DFT results

Compound & Space group & Case & Theory & Remark & Result \\
\hline
antipolar Pbca-Hf0.5Zr0.5O2 with 6.25% of the host cations replaced by cobalt and 3.12% of the oxygen sites left vacant to compensate & - & relaxed lattice parameters and positions (zero stress), one Hf15Zr15Co2O62 SQS, no configurational averaging & HSE06 on r2SCAN+rVV10 geometries & not checked against measurements & theoretical Eg (counting any defect levels) 4.3 eV \\
gas-phase dissociation MoO2Me → Mo(O)Me + O & - & - & r2SCAN-D4//ωB97X-D3(BJ) & not checked against measurements & bond cleavage energy at 0 K 6.76 eV \\
gas-phase reaction CH3CH2SH + SiH(OSiH3)3 → H2 + Si(OSiH3)3(SCH2CH3) & - & second reactant: a molecular model of a hydride; surface modeled: silica & transition-state theory with Eckart tunneling on PBE0-D3(BJ)//ωB97X-D3(BJ) & not checked against measurements & log₁₀[k∞(100 °C)/(cm³ molec⁻¹ s⁻¹)] -39.2; log₁₀[k∞(200 °C)/(cm³ molec⁻¹ s⁻¹)] -34.4; log₁₀[k∞(300 °C)/(cm³ molec⁻¹ s⁻¹)] -31.2; log₁₀[k∞(400 °C)/(cm³ molec⁻¹ s⁻¹)] -28.9 \\
molybdenite (moly disulfide) & No. 194 & F–C defect pair (F_{S}–C_{S}), 2H polytype, experimental lattice constants, charge state -1 & r²SCAN & - & mean Bader charge on 2 S atoms at 3.9 Å from the defect centre -0.64 e; Bader partial charge q on one sulfur atom lying 4.6 Å from the defect center -0.62 e; Bader partial charge q on one molybdenum atom lying 5.0 Å from the defect center 1.24 e \\